First-principles data

| Compound | Case | Functional | Remark | Result |
|---|---|---|---|---|
| bare bixbyite In2O3(111) | recoil ejection of O from the surface, kick 50° from the outward normal at a random open azimuth to the O atom, which has 3 O-In bonds to the surface and is outermost, 1.78 nm² cell at 0 K | DFT-r2SCAN | not checked against measurements; not converged with the k-mesh | unrelaxed binding energy of O (cost of removal as a neutral atom, all atoms fixed) 5.96 eV |
| rearranged form of amorphous SiO2 with free OH, then modified (added HF: 5.5 per nm²) | recoil ejection of HF from the surface, kick along the outward normal to the group HF as a whole, which has no covalent bonds to the surface and whose F lies 2.78 Å below the highest atom, 1.45 nm² cell at 0 K | HSE06 on r2SCAN geometries | not checked against measurements; a learned potential made the glass | unrelaxed binding energy of HF (cost of removal as a neutral unit, all atoms fixed) 0.56 eV |
| initially bare cubic TaN(100), then modified (added F: 5.2 per nm²) | recoil ejection of F from the surface, kick along the outward normal to the F atom, which has 1 F-Ta bond to the surface and is outermost, 0.77 nm² cell at 0 K | DFT-r2SCAN | not checked against measurements; r2SCAN probably overstates the slab's magnetism | unrelaxed binding energy of F (cost of removal as a neutral atom, all atoms fixed) 6.01 eV |
| GaN(0001), with H on three in four of the top Ga atoms | recoil ejection of GaH from the surface, kick along the outward normal to the group GaH as a whole, which has 3 Ga-N bonds to the surface and whose Ga lies 1.55 Å below the highest atom, 1.05 nm² cell at 0 K | DFT-r2SCAN | not checked against measurements | unrelaxed binding energy of GaH (cost of removal as a neutral unit, all atoms fixed) 7.67 eV |
| Si(111):Cl (1 Cl per top Si) after Cl → F exchange at 0.9 sites/nm² | recoil ejection of F from the surface, kick along the outward normal to the F atom, which has 1 F-Si bond to the surface and lies 0.46 Å below the highest atom, 1.15 nm² cell at 0 K | HSE06 on r2SCAN geometries | the same calculation in r2SCAN missed its lab check on differences between elements' cohesive energies | unrelaxed binding energy of F (cost of removal as a neutral atom, all atoms fixed) 5.60 eV |
| fluorinated monoclinic HfO2(-111) with 18.3 × 10¹⁴ F atoms/cm² | recoil ejection of F from the surface, kick 50° from the outward normal at a random open azimuth to the F atom, which has 1 F-Hf bond to the surface and is outermost, 1.31 nm² cell at 0 K | PBEsol on r2SCAN geometries | not checked against measurements | unrelaxed binding energy of F (cost of removal as a neutral atom, all atoms fixed) 7.45 eV |
| clean TiN(100) surface after addition of 11.2 Cl/nm² | recoil ejection of TiCl from the surface, kick along the outward normal to the group TiCl as a whole, which has 1 Ti-N and 4 Ti-Cl bonds to the surface and whose Ti lies 2.28 Å below the highest atom, 0.71 nm² cell at 0 K | r2SCAN+rVV10 on r2SCAN geometries | not checked against measurements | unrelaxed binding energy of TiCl (cost of removal as a neutral unit, all atoms fixed) 8.64 eV |
| reconstructed F-terminated a-Al2O3 surface | recoil ejection of Al from the surface, kick along the outward normal to the Al atom, which has 3 Al-O and 1 Al-F bonds to the surface and lies 2.74 Å below the highest atom, 1.11 nm² cell at 0 K | HSE06 on r2SCAN geometries | not checked against measurements; a learned potential made the glass | unrelaxed binding energy of Al (cost of removal as a neutral atom, all atoms fixed) 16.94 eV |
| germanium (100) (clean p(2×2) asymmetric-dimer starting surface, HBr uptake 0.8 nm⁻²) | recoil ejection of Br from the surface, kick along the outward normal to the Br atom, which has 1 Br-Ge bond to the surface and is outermost, 1.28 nm² cell at 0 K | DFT-r2SCAN | this method missed its lab check on differences between elements' cohesive energies | unrelaxed binding energy of Br (cost of removal as a neutral atom, all atoms fixed) 3.32 eV |
| pristine Mo(110) after an uptake of 7.2 Cl atoms nm⁻² | recoil ejection of Cl from the surface, kick along the outward normal to the Cl atom, which has 3 Cl-Mo bonds to the surface and is outermost, 0.84 nm² cell at 0 K | DFT-r2SCAN | this method missed its lab check on differences between elements' cohesive energies | unrelaxed binding energy of Cl (cost of removal as a neutral atom, all atoms fixed) 4.16 eV |
| pristine Cu(111) after an uptake of 13.7 S atoms nm⁻² | recoil ejection of S from the surface, kick along the outward normal to the S atom, which has 4 S-Cu bonds to the surface and is outermost, 0.66 nm² cell at 0 K | PBEsol on r2SCAN geometries | the same calculation in r2SCAN missed its lab check on differences between elements' cohesive energies | unrelaxed binding energy of S (cost of removal as a neutral atom, all atoms fixed) 7.06 eV |
| reconstructed amorphous InGaZnO4 with OH, plus 5.2 HCl per nm² | recoil ejection of H2O from the surface, kick along the outward normal to the group H2O as a whole, which has no covalent bonds to the surface and whose O lies 1.08 Å below the highest atom, 1.16 nm² cell at 0 K | DFT-r2SCAN | not checked against measurements; a learned potential made the glass | unrelaxed binding energy of H2O (cost of removal as a neutral unit, all atoms fixed) 1.20 eV |
| pristine Al(110) after an uptake of 4.4 O atoms nm⁻² | recoil ejection of O from the surface, kick along the outward normal to the O atom, which has 2 O-Al bonds to the surface and is outermost, 0.90 nm² cell at 0 K | PBEsol on r2SCAN geometries | the same calculation in r2SCAN missed its lab check on differences between elements' cohesive energies | unrelaxed binding energy of O (cost of removal as a neutral atom, all atoms fixed) 8.78 eV |